DFT results

We ran r2SCAN+rVV10 on a full inhibitor layer of aniline (bound by aniline + OH* → C6H6N* + H2O) on hydroxylated (-111) surface of monoclinic HfO2 with terminal and bridging OH coverages of 2.3 and 2.3 nm⁻², respectively (A = 1.31 nm², θ = 4.6 molecules nm⁻²) (remark: the full layer is unfavourable at 200 °C and 100 Pa) and found that its mean d(N-Hf) of the bonds to the surface is 2.23 angstrom, its average total Bader charge of the largest chemisorbed fragment of a molecule is -0.63 e and its change in cell dipole moment relative to the uninhibited surface, positive with the positive end outward is 0.25 e Å.